Computed values

tetragonal AsBaCdF in P4/nmm, cell parameters taken from BaCdSbF
functional: DFT-PBE
computed smallest valence-to-conduction band gap at the same k-point: 0.901 eV